Simulation summary

Q: What does r²SCAN+rVV10 give for an iridium dopant on a cobalt site in trigonal cobalt aluminum silicide Co2AlSi2 (space group P-3m1) (1/18 substitution)?
A: The density of states N(E) averaged over approximately EF ± 0.4 eV is 0.315 states/eV per atom.